Compound & Space group & System & Method & Result & measured \\
\hline
LaYO2(CN2) & Pbam & - & r2SCAN+rVV10 & average volume per atom 13.6 A^3/atom & - \\
rhombohedral Pt$_{3}$In$_{5}$ & R$\bar{3}$m, No. 166 & - & r2SCAN & ΔE$_{f}$ -0.59 eV per atom & - \\
inverse spinel Mg$_{2}$TiO$_{4}$ & Imma, No. 74 & - & PBEsol & crystallographic density D$_{x}$ 3.56 g cm⁻³; ΔE vs. competing phases 30 meV/atom & Mg2TiO4 (spinel, Fd-3m): density = 3.53 g/cm³ (X-ray density) \\
KBa5(BO3)3Te & I4/mcm & - & HSE06 & average volume per atom 18.3 A^3/atom & - \\
Sc2Pt5Al & Pbam & - & r2SCAN & ΔE$_{f}$ -1.20 eV per atom & - \\
LiThCu4 & Cmmm & - & r2SCAN & shear modulus G 27 GPa; elastic modulus 75 GPa & - \\
triclinic Zr$_{12}$Si$_{8}$SeS$_{3}$ & P$\bar{1}$, No. 2 & - & r2SCAN & bulk modulus 136 GPa & - \\
orthorhombic CuAlSi$_{2}$P$_{4}$ & Pmn2$_{1}$, No. 31 & - & r2SCAN & crystallographic density D$_{x}$ 3.04 g cm⁻³; ΔE vs. competing phases 29 meV/atom; E$_{coh}$ 4.17 eV per atom & - \\
trigonal NiPa$_{2}$O$_{6}$ & P321, No. 150 & neutral oxygen vacancy, O-rich & r2SCAN+U & energy of formation 5.77 eV & - \\
tetragonal MgCd$_{2}$ZnTe$_{4}$ & I$\bar{4}$, No. 82 & - & HSE06+D3 & net magnetic moment μ 0.00 Bohr magnetons per atom & - \\
trigonal TaNbTe$_{2}$S$_{2}$ & P$\bar{3}$m1, No. 164 & - & optB86b-vdW & crystallographic density D$_{x}$ 7.28 g cm⁻³; ΔE vs. competing phases 160 meV/atom; N(E$_{F}$) 1.39 per eV per atom & - \\
rhombohedral ScZr$_{2}$C$_{2}$O$_{2}$ & R$\bar{3}$m, No. 166 & (11$\bar{2}$6) surface plane & r2SCAN & surface energy per unit area 0.45 J/m^2 & - \\
L10 PdAu & - & - & r2SCAN & net magnetic moment μ 0.00 Bohr magnetons per atom & - \\
Sr8Bi3SbTe2 & P1 & - & r2SCAN+rVV10 & shear modulus G 22 GPa; elastic modulus 54 GPa & - \\
InRe3N6 & P-62m & - & HSE06 & calculated minimum direct band gap 1.01 eV; calculated band gap with SOC 0.32 eV & - \\
LaCuO3 & R-3c & (10-14) surface & r2SCAN & surface energy per unit area 1.20 J/m^2 & - \\